Computed values

crystal; symmetry; theory; result
Bi2CoPtO8; Cmmm; r2SCAN+U; "states at the Fermi level per eV per atom of its element (Bi 6s) 0.006; states at the Fermi level per eV per atom of its element (Bi 6p) 0.001; states at the Fermi level per eV per atom of its element (Co 3d) 0.11; states at the Fermi level per eV per atom of its element (Pt 5d) 0.079; states at the Fermi level per eV per atom of its element (O 2p) 0.028"
CoRuS2; No. 115; r2SCAN+rVV10; "states at the Fermi level per eV per atom of its element (Co 3d) 0.41; states at the Fermi level per eV per atom of its element (Ru 4d) 0.39; states at the Fermi level per eV per atom of its element (S 3p) 0.21"